Simulation summary

single Mn atom on freestanding graphene containing a 21.8° tilt grain boundary composed of 5-7 rings
functional: HSE06+rVV10 on r2SCAN+rVV10 geometries
remark: not checked against measurements; assumes that the spin changes freely
out-of-plane migration barrier through the layer from the landing site: 5.94 eV

single Fe atom on S-deficient freestanding monolayer 1T-HfS$_{2}$, one S atom removed from the top surface
functional: RPBE on r2SCAN+rVV10 geometries
remark: not checked against measurements; assumes that the spin changes freely
E$_{a}$ for penetration of the sheet from above, from the landing site: 1.63 eV
penetration barrier from below, relative to the landing site: 1.94 eV

one Sr atom on free-standing graphene with a divacancy whose 4 rim atoms each carry one H
functional: RPBE on r2SCAN+rVV10 geometries
remark: not checked against measurements
out-of-plane migration barrier through the layer from the landing site: 3.00 eV
barrier to cross the sheet from its most stable binding site: 3.07 eV

isolated Ni atom on free-standing Stone-Wales-defected graphene
functional: r2SCAN+rVV10
remark: not checked against measurements
out-of-plane migration barrier through the layer from the landing site: 2.88 eV

single Pt atom on suspended monolayer h-BN with a B monovacancy, 2% biaxial tension applied
functional: HSE06+rVV10 on r2SCAN+rVV10 geometries
remark: not checked against measurements; leaving the opening costs more
out-of-plane migration barrier through the layer from the landing site: 1.09 eV

isolated Cu atom on suspended pristine bilayer SiO$_{2}$ (hexagonal)
functional: rev-vdW-DF2 on r2SCAN+rVV10 geometries
remark: not checked against measurements; a trap on the path costs more to leave
out-of-plane migration barrier through the layer from the landing site: 0.23 eV

single Co atom on free-standing monolayer 1H-WS$_{2}$ with one S of the top layer substituted by O
functional: rev-vdW-DF2 on r2SCAN+rVV10 geometries
remark: not checked against measurements
E$_{a}$ for penetration of the sheet from above, from the landing site: 3.32 eV
penetration barrier from below, relative to the landing site: 3.65 eV

single Y atom on Se-deficient freestanding monolayer 1T-HfSe$_{2}$, one Se atom removed from the top surface
functional: r2SCAN+rVV10
remark: not checked against measurements; may not be converged; assumes that the spin changes freely
E$_{a}$ for penetration of the sheet from above, from the landing site: 2.39 eV
penetration barrier from below, relative to the landing site: 1.97 eV

single Ru atom on a free-standing 1H-MoS$_{2}$ sheet one layer thick, with one S vacancy on its upper face, stretched 6% biaxially
functional: r2SCAN+rVV10
remark: not checked against measurements; assumes that the spin changes freely; leaving the opening costs more
E$_{a}$ for penetration of the sheet from above, from the landing site: 1.08 eV
penetration barrier from below, relative to the landing site: 1.08 eV

single scandium adatom on suspended monolayer TiS$_{2}$ (1T polytype) without defects
functional: r2SCAN+rVV10
remark: not checked against measurements
out-of-plane migration barrier through the layer from the landing site: 2.77 eV

one Re atom on suspended single-layer 1H-WSe$_{2}$ with two vertically aligned Se vacancies, one per face
functional: r2SCAN+rVV10
remark: not checked against measurements; leaving the opening costs more
out-of-plane migration barrier through the layer from the landing site: 1.15 eV
barrier to cross the sheet from its most stable binding site: 1.33 eV

one Al atom on an unsupported 1H-MoS$_{2}$ monolayer in which a single Mo is replaced with Nb
functional: RPBE on r2SCAN+rVV10 geometries
remark: not checked against measurements
out-of-plane migration barrier through the layer from the landing site: 5.21 eV

single Rh atom on freestanding 1H-NbS$_{2}$ monolayer with one S vacancy in the top S layer
functional: rev-vdW-DF2
remark: not checked against measurements; a trap on the path costs more to leave; from below, a trap on the path costs more to leave
E$_{a}$ for penetration of the sheet from above, from the landing site: 1.41 eV
penetration barrier from below, relative to the landing site: 1.33 eV

single Zr atom on Se-deficient freestanding monolayer 1T-PtSe$_{2}$, one Se atom removed from the top surface
functional: HSE06+rVV10 on r2SCAN+rVV10 geometries
remark: not checked against measurements; may not be converged; assumes that the spin changes freely; leaving the opening costs more
E$_{a}$ for penetration of the sheet from above, from the landing site: 3.82 eV
penetration barrier from below, relative to the landing site: 0.25 eV

one Mo atom on free-standing monolayer h-BN with a V_B + 3 O complex (single B vacancy, 3 rim atoms replaced by O)
functional: RPBE on r2SCAN+rVV10 geometries
remark: not checked against measurements; assumes that the spin changes freely
out-of-plane migration barrier through the layer from the landing site: 2.94 eV

single Ti atom on free-standing ML 1H-WSe$_{2}$ with an in-plane Se divacancy, both vacancies in the top face at adjacent sites
functional: rev-vdW-DF2 on r2SCAN+rVV10 geometries
remark: not checked against measurements; the top is a crossing of two electronic states
E$_{a}$ for penetration of the sheet from above, from the landing site: 3.45 eV
penetration barrier from below, relative to the landing site: 0.60 eV

Au adatom on freestanding pristine 1H-WSe$_{2}$ monolayer, biaxially stretched by 2%
functional: HSE06+rVV10 on r2SCAN+rVV10 geometries
remark: not checked against measurements
out-of-plane migration barrier through the layer from the landing site: 2.66 eV

single Ni atom on a suspended 1T-PtSe$_{2}$ monolayer containing a single Pt vacancy
functional: HSE06+rVV10 on r2SCAN+rVV10 geometries
remark: not checked against measurements; a trap on the path costs more to leave; from below, a trap on the path costs more to leave
E$_{a}$ for penetration of the sheet from above, from the landing site: 0.75 eV
penetration barrier from below, relative to the landing site: 1.01 eV

isolated Ga atom on free-standing monolayer 1H-MoS$_{2}$ containing a tilt grain boundary of misorientation angle 21.8° made of 5- and 7-membered rings with S-S homoelemental bonds
functional: r2SCAN+rVV10
remark: not checked against measurements; assumes that the spin changes freely
out-of-plane migration barrier through the layer from the landing site: 1.21 eV

one H atom on free-standing pristine hexagonal bilayer SiO2
functional: RPBE-D3(0) on r2SCAN+rVV10 geometries
remark: r2SCAN+rVV10 missed the one such barrier measured; partly strain, at r2SCAN+rVV10's lattice constant
sheet-crossing barrier E$_{b}$ referenced to the landing site: 0.05 eV
transition-state energy E$_{TS}$ for penetration (isolated-atom reference): 0.01 eV
barrier to pass through the sheet from its deepest site: 0.13 eV
energy relative to ½ H2 (at the transition state for passing through): 2.29 eV

one Na atom on free-standing monolayer 1H-MoS2 with two neighbouring S vacancies in the upper face
functional: r2SCAN+rVV10
remark: not checked against measurements
E$_{a}$ for penetration of the sheet from above, from the landing site: 6.63 eV
penetration barrier from below, relative to the landing site: 6.41 eV

single tantalum adatom on suspended monolayer HfS$_{2}$ (1T polytype) without defects
functional: HSE06+rVV10 on r2SCAN+rVV10 geometries
remark: not checked against measurements; may not be converged
out-of-plane migration barrier through the layer from the landing site: 2.85 eV

one Ru atom on suspended single-layer 1H-WS$_{2}$ with two vertically aligned S vacancies, one per face
functional: HSE06+rVV10 on r2SCAN+rVV10 geometries
remark: not checked against measurements; the saddle is unconfirmed
out-of-plane migration barrier through the layer from the landing site: 3.62 eV

one Al atom on free-standing monolayer h-BN with a 21.8° tilt boundary of pentagons and heptagons, with B-B bonds
functional: RPBE on r2SCAN+rVV10 geometries
remark: not checked against measurements
E$_{a}$ for penetration of the sheet from above, from the landing site: 3.04 eV
penetration barrier from below, relative to the landing site: 2.65 eV

single Cr atom on unsupported graphene with a six-carbon hole (one ring) functionalized with H, one per rim atom on all 6 rim atoms
functional: RPBE on r2SCAN+rVV10 geometries
remark: not checked against measurements; assumes that the spin changes freely
out-of-plane migration barrier through the layer from the landing site: 1.30 eV

one Ag atom on free-standing monolayer 1H-MoS2 with two S vacancies, one in each face and as close as they can be
functional: r2SCAN+rVV10
remark: not checked against measurements
out-of-plane migration barrier through the layer from the landing site: 4.27 eV

single cobalt adatom on suspended monolayer HfSe$_{2}$ (1T polytype) without defects
functional: rev-vdW-DF2 on r2SCAN+rVV10 geometries
remark: not checked against measurements; assumes that the spin changes freely
out-of-plane migration barrier through the layer from the landing site: 1.25 eV
barrier to cross the sheet from its most stable binding site: 1.63 eV

one Cs atom on free-standing monolayer 1T-PtS2 with one S vacancy in the upper face
functional: RPBE on r2SCAN+rVV10 geometries
remark: not checked against measurements
E$_{a}$ for penetration of the sheet from above, from the landing site: 6.09 eV
penetration barrier from below, relative to the landing site: 5.88 eV

single Ir atom on freestanding 1T-SnS$_{2}$ monolayer with two S vacancies at nearest sites on opposite faces
functional: r2SCAN+rVV10
remark: not checked against measurements
out-of-plane migration barrier through the layer from the landing site: 2.30 eV

single molybdenum adatom on suspended monolayer PtSe$_{2}$ (1T polytype) without defects
functional: rev-vdW-DF2 on r2SCAN+rVV10 geometries
remark: not checked against measurements; a trap on the path costs more to leave; this method shows no barrier at that structure
out-of-plane migration barrier through the layer from the landing site: -0.03 eV

one Mg atom on free-standing monolayer h-BN with a four-atom hole (one N and its three neighbours) whose 6 rim atoms are replaced by O
functional: HSE06+rVV10 on r2SCAN+rVV10 geometries
remark: not checked against measurements; the saddle is unconfirmed
out-of-plane migration barrier through the layer from the landing site: 1.02 eV

one Ag atom on suspended single-layer 1H-TaS$_{2}$ with two vertically aligned S vacancies, one per face
functional: rev-vdW-DF2
remark: not checked against measurements; assumes that the spin changes freely
out-of-plane migration barrier through the layer from the landing site: 1.68 eV